rhombohedral NaTlB2Br8 in #148 by r²SCAN shifted to the HSE06 gap+SOC → refractive index at long wavelengths 1.92, electronic permittivity 3.67, refractive index at 589 nm 1.96, birefringence at long wavelengths 0.014, birefringence at 589 nm 0.017, Abbe number 29
MoOF4 in P21/c by r²SCAN+rVV10 shifted to the HSE06 gap → refractive index at long wavelengths 1.73, electronic permittivity 2.98, refractive index at 589 nm 1.76, birefringence at long wavelengths 0.054, birefringence at 589 nm 0.057, Abbe number 36
TiOBr in Pmmn by r²SCAN+U+rVV10 shifted to the HSE06 gap → refractive index at long wavelengths 2.05, electronic permittivity 4.19, refractive index at 589 nm 2.12, birefringence at long wavelengths 0.047, birefringence at 589 nm 0.044, onset of direct absorption at 1 per μm 2.99 eV
tetragonal BaAg2Ta2O7 in #139 by r²SCAN shifted to the HSE06 gap → refractive index at long wavelengths 2.16, electronic permittivity 4.67, refractive index at 589 nm 2.24, birefringence at long wavelengths 0.080, birefringence at 589 nm 0.107, Abbe number 18
triclinic C12H10CuN2O8 in #2 by r²SCAN+rVV10 shifted to the HSE06 gap → refractive index at long wavelengths 1.91, electronic permittivity 3.64, refractive index at 589 nm 2.00, birefringence at long wavelengths 0.682, birefringence at 589 nm 0.823, Abbe number 11
monoclinic RhSbS4 in #12 by r²SCAN+rVV10 shifted to the HSE06 gap → refractive index at long wavelengths 3.21, electronic permittivity 10.3, refractive index at 589 nm 4.19, birefringence at long wavelengths 0.471, birefringence at 589 nm 0.687, onset of direct absorption at 1 per μm 2.04 eV
hexagonal BaZrGe3O9 in #188 by r²SCAN shifted to the HSE06 gap → refractive index at long wavelengths 1.72, electronic permittivity 2.97, refractive index at 589 nm 1.75, birefringence at long wavelengths 0.012, birefringence at 589 nm 0.014, Abbe number 48
triclinic C10H7NS in #2 by r²SCAN+rVV10 shifted to the HSE06 gap → refractive index at long wavelengths 1.88, electronic permittivity 3.52, refractive index at 589 nm 1.95, birefringence at long wavelengths 0.507, birefringence at 589 nm 0.586, Abbe number 16